ScNi2Al5 (#139)
functional: r²SCAN
elastic modulus c11: 219 GPa
elastic modulus c12: 50.9 GPa
elastic modulus c13: 77.0 GPa
elastic modulus c33: 199 GPa
elastic modulus c44: 93.7 GPa
elastic modulus c66: 85.1 GPa

Hf2ZrZn (#99)
functional: r²SCAN
absorption cross section per unit volume of a small sphere in water from 400 to 700 nm: 17 μm²/μm³
absorption cross section per unit volume of a small sphere in water from 700 to 1350 nm: 4.7 μm²/μm³

C18H10Br2N2O4 (#14)
functional: r2SCAN+rVV10
Vzz at the N nucleus: -8.24 ×10²¹ V/m²
asymmetry parameter of the electric field gradient at N: 0.31
N quadrupolar coupling constant CQ (absolute value): 4.07 MHz
highest pure quadrupole resonance frequency of nitrogen: 3.37 MHz
Vzz at the Br nucleus: 79.0 ×10²¹ V/m²
asymmetry parameter of the electric field gradient at Br: 0.13

Ba2PbB6O12 (#167)
functional: r²SCAN
ΔE(VB1–VB2): 0.00 eV